DFT results

Q: What does r2SCAN on r2SCAN+rVV10 geometries give for a Cl atom (bonded to Mo) of intact adsorbed MoCl5 on clean (110) surface of tantalum (coverage 0.81 × 10¹⁴ cm⁻²) (remark: at best metastable, as a reacted form is lower; a charge-transfer final state, so the main line may lie higher)?
A: The Bader charge of Cl with the core hole (hole charge included) is 0.00 e and the number of electrons gained by the adsorbate on core-hole formation from Bader analysis, which overestimates the charge transfer is 0.82.

Task: estimate the r2SCAN on r2SCAN+rVV10 geometries result for a Cl atom (in BCl2; bonded to B) of the adsorbed product of the step BCl3 → BCl2* + Cl* on Al2O3(0001) (α phase, clean surface) (coverage 0.73 × 10¹⁴ cm⁻²) (remark: the product may have lower forms).
Answer: Bader effective charge of chlorine in the ground state -0.70 e, Bader charge of Cl with the core hole (hole charge included) 0.03 e and number of electrons gained by the adsorbate on core-hole formation from Bader analysis, which overestimates the charge transfer 0.18

Task: estimate the r2SCAN on r2SCAN+rVV10 geometries result for a Cl atom (in ClMo; bonded to Mo, and to 3 Ta of the surface) of reacted MoO2Cl2 (split into ClMo (on Ta), 2 × O (on Ta) and Cl (on Ta)) on bare θ-TaN(0001), ending in Ta (coverage 1.12 × 10¹⁴ cm⁻²) (remark: the surface is metastable, as it has a lower form; other products may be lower).
Answer: Bader effective charge of chlorine in the ground state -0.71 e, Bader charge of Cl with the core hole (hole charge included) -0.21 e and number of electrons gained by the adsorbate on core-hole formation from Bader analysis, which overestimates the charge transfer 0.66

Q: What does r2SCAN on r2SCAN+rVV10 geometries give for a Cl atom (bonded to Nb) of intact adsorbed NbCl5 on clean (111) surface of iridium (coverage 0.98 × 10¹⁴ cm⁻²) (remark: a charge-transfer final state, so the main line may lie higher)?
A: The Bader charge of Cl with the core hole (hole charge included) is 0.03 e and the number of electrons gained by the adsorbate on core-hole formation from Bader analysis, which overestimates the charge transfer is 0.85.

Task: estimate the r2SCAN on r2SCAN+rVV10 geometries result for a Cl atom (in Cl4Ta; bonded to Ta; one of 2 alike) of the adsorbed product of the step TaCl5 → TaCl4* + Cl* on clean (111) surface of platinum (coverage 0.94 × 10¹⁴ cm⁻²) (remark: the program warned about the relaxation's electronic state; the product may have lower forms).
Answer: Bader effective charge of chlorine in the ground state -0.51 e, Bader charge of Cl with the core hole (hole charge included) 0.05 e and number of electrons gained by the adsorbate on core-hole formation from Bader analysis, which overestimates the charge transfer 0.72

Task: estimate the r2SCAN result for the chlorine interstitial in platinum dialuminide (PtAl2) (Fm-3m) (ground-state site, Cl displaces host Pt from its site, 8-fold Al coordination, ejected Pt off the lattice).
Answer: net Bader charge of chlorine -1.09 e and chlorine atomic volume V from Bader partitioning 24.7 Å3

Task: estimate the r2SCAN on r2SCAN+rVV10 geometries result for a Cl atom (in ClOS; bonded to S) of reacted SOCl2 (split into ClOS (on Si) and Cl (on Si)) on H-capped Si(111) with H bonded 1:1 to the top-layer Si atoms (coverage 0.87 × 10¹⁴ cm⁻²) (remark: other products may be lower; less sure, as electrons probably drifted into a level that the hole pulls down).
Answer: Bader charge of Cl with the core hole (hole charge included) 0.23 e and number of electrons gained by the adsorbate on core-hole formation from Bader analysis, which overestimates the charge transfer 0.24

Q: What does r2SCAN on r2SCAN+rVV10 geometries give for a Cl atom (bonded to In of the surface) of the adsorbed product of the step MoO2Cl2 → MoO2Cl* + Cl* on bare InAs(110) (coverage 0.64 per nm²) (remark: the product may have lower forms)?
A: The Bader effective charge of chlorine in the ground state is -0.63 e, the Bader charge of Cl with the core hole (hole charge included) is 0.05 e and the number of electrons gained by the adsorbate on core-hole formation from Bader analysis, which overestimates the charge transfer is 0.24.

Q: What does r2SCAN on r2SCAN+rVV10 geometries give for a Cl atom (bonded to 3 Ti of the surface; one of 2 alike) of reacted HfCl4 (split into Cl2Hf (on Ti) and 2 × Cl (on Ti)) on clean (0001) surface of titanium (coverage 0.84 × 10¹⁴ cm⁻²) (remark: other products may be lower)?
A: The Bader effective charge of chlorine in the ground state is -0.78 e, the Bader charge of Cl with the core hole (hole charge included) is -0.17 e and the number of electrons gained by the adsorbate on core-hole formation from Bader analysis, which overestimates the charge transfer is 0.46.

Q: What does r2SCAN on r2SCAN+rVV10 geometries give for a Cl atom (bonded to 2 Zr of the surface) of reacted SiMe3Cl (split into C3H9Si (on O) and Cl (on Zr)) on clean monoclinic ZrO2(001) slab (coverage 0.93 × 10¹⁴ cm⁻²) (remark: the surface is metastable, as it has a lower form; other products may be lower)?
A: The Bader effective charge of chlorine in the ground state is -0.70 e, the Bader charge of Cl with the core hole (hole charge included) is 0.03 e and the number of electrons gained by the adsorbate on core-hole formation from Bader analysis, which overestimates the charge transfer is 0.23.

Q: What does r2SCAN on r2SCAN+rVV10 geometries give for a Cl atom (bonded to Sn; accepting an H bond from O; one of 3 alike) of intact adsorbed SnCl4 on amorphous HfO2 with 6.7 OH per nm² (coverage 0.84 per nm²) (remark: one small patch, and a learned potential made the glass)?
A: The Bader effective charge of chlorine in the ground state is -0.61 e, the Bader charge of Cl with the core hole (hole charge included) is 0.07 e, the number of electrons gained by the adsorbate on core-hole formation from Bader analysis, which overestimates the charge transfer is 0.15 and the spread of initial-state Cl 2p3/2 binding-energy shifts over like sites (maximum minus minimum) is 0.16 eV.

Q: What does r2SCAN on r2SCAN+rVV10 geometries give for a Cl atom (bonded to In, and to Ni of the surface) of intact adsorbed InCl3 on clean NiSi(010) (Pnma setting, b the shortest axis) (coverage 0.89 × 10¹⁴ cm⁻²) (remark: the thin slab distorts; the surface is metastable, as it has a lower form; partly dissociated, with a bond stretched by over 18%; at best metastable, as a reacted form is lower)?
A: The Bader effective charge of chlorine in the ground state is -0.57 e, the Bader charge of Cl with the core hole (hole charge included) is -0.02 e and the number of electrons gained by the adsorbate on core-hole formation from Bader analysis, which overestimates the charge transfer is 0.62.

Q: What does r2SCAN on r2SCAN+rVV10 geometries give for a Cl atom (bonded to Mo) of intact adsorbed MoOCl4 on clean TiN(100) (coverage 0.86 × 10¹⁴ cm⁻²) (remark: partly dissociated, with a bond stretched by over 18%; may be in another magnetic state; a charge-transfer final state, so the main line may lie higher; may include a change of magnetic state)?
A: The Bader charge of Cl with the core hole (hole charge included) is 0.03 e and the number of electrons gained by the adsorbate on core-hole formation from Bader analysis, which overestimates the charge transfer is 0.83.

Q: What does r2SCAN on r2SCAN+rVV10 geometries give for a Cl atom (in Cl3Si; bonded to Si; one of 3 alike) of reacted SiCl4 (split into Cl3Si (on Ge) and Cl (on Si)) on bare Si0.5Ge0.5(100) in the p(2×2) buckled-dimer reconstruction (coverage 0.82 × 10¹⁴ cm⁻²) (remark: one random arrangement of the alloy; other products may be lower)?
A: The Bader effective charge of chlorine in the ground state is -0.74 e, the Bader charge of Cl with the core hole (hole charge included) is 0.00 e, the number of electrons gained by the adsorbate on core-hole formation from Bader analysis, which overestimates the charge transfer is 0.36 and the spread of initial-state Cl 2p3/2 binding-energy shifts over like sites (maximum minus minimum) is 0.09 eV.

Task: estimate the r2SCAN on r2SCAN+rVV10 geometries result for a Cl atom (bonded to W, and to Al of the surface; one of 4 alike) of intact adsorbed WCl5 on clean (111) surface of aluminum (coverage 0.91 × 10¹⁴ cm⁻²) (remark: may be in another magnetic state).
Answer: Bader effective charge of chlorine in the ground state -0.74 e, Bader charge of Cl with the core hole (hole charge included) -0.11 e, number of electrons gained by the adsorbate on core-hole formation from Bader analysis, which overestimates the charge transfer 0.59 and spread of initial-state Cl 2p3/2 binding-energy shifts over like sites (maximum minus minimum) 0.26 eV

Task: estimate the r2SCAN on r2SCAN+rVV10 geometries result for a Cl atom (in Cl3Ta; bonded to Ta; accepting an H bond from O; one of 3 alike) of the adsorbed product of the step O-H* + O-TaCl4* → (O)2TaCl3* + HCl (earlier: TaCl5 binds at O-H and loses Cl as HCl) on a-Ta2O5 functionalized with OH at 4.7 groups/nm² (coverage 0.79 × 10¹⁴ cm⁻²) (remark: one small patch, and a learned potential made the glass; the surface is metastable, as it has a lower form; the product may have lower forms).
Answer: Bader effective charge of chlorine in the ground state -0.64 e, Bader charge of Cl with the core hole (hole charge included) 0.06 e, number of electrons gained by the adsorbate on core-hole formation from Bader analysis, which overestimates the charge transfer 0.20 and spread of initial-state Cl 2p3/2 binding-energy shifts over like sites (maximum minus minimum) 0.31 eV